With r2SCAN on r2SCAN+rVV10 geometries, we obtain for a free-standing (111) slab of monoclinic (P21/c) ZrO₂ with 5 cation layers (3 NH₃(ads) per side per cell, cell area 49 Å²) (remark: not checked against measurements) a surface energy γ (mean of both faces, relative to the crystal and free NH3 at 0 K) of 0.4 J/m^2, an E_rel w.r.t. monoclinic P21/c bulk and NH₃(g) at 0 K of 124.0 meV per cation and a binding energy per adsorbed NH₃ relative to the pristine film (negative for favorable binding) of -0.965 eV.
Calculations on a freestanding Hf₀.₅Zr₀.₅O₂ membrane with (100) faces and 6 cation layers, derived from the antipolar orthorhombic Pbca polymorph (indexed using lattice parameters 10.0, 5.2 and 5.1 Å, alternating planes of hafnium and zirconium, uptake of 1 H₂O per 27 Å² cell on each face) with HSE06 on r2SCAN+rVV10 geometries (remark: the same calculation in r2SCAN+rVV10 missed its lab check) yield a surface energy γ (mean of both faces, relative to the crystal and free H2O at 0 K) of 0.8 J/m^2 and a binding energy per adsorbed H₂O relative to the pristine film (negative for favorable binding) of -1.732 eV.
Calculations on a vacuum-separated HfO₂ (010) slab containing 4 cation planes and constructed from the non-centrosymmetric orthorhombic structure (space group Pca2_1) (c as the polar axis, uptake of 2 H₂O per surface in a 26 Å² cell) with r2SCAN on r2SCAN+rVV10 geometries (remark: the same calculation in r2SCAN+rVV10 missed its lab check) yield a surface energy γ (mean of both faces, relative to the crystal and free H2O at 0 K) of -0.2 J/m^2 and a binding energy per adsorbed H₂O relative to the pristine film (negative for favorable binding) of -1.849 eV.
With one-shot HSE06 on r2SCAN+rVV10 orbitals and geometries, we obtain for brookite TiO₂(100) (Pbca, free-standing slab, 6 cation layers) (Miller indices refer to a 9.2 × 5.4 × 5.1 Å cell, 1 O per 28 Å² cell on each surface replaced by 2 Cl each) (remark: not checked against measurements) a surface energy γ (mean of both faces, relative to the crystal and free HCl and H2O at 0 K) of 0.7 J/m^2, a reaction energy ΔEr of the pristine film with HCl, releasing H₂O, per O replaced by 2 Cl (negative if favourable) of -0.465 eV and an IE shift vs. bare film (from bulk Ev, avg. of both faces) of 0.58 eV.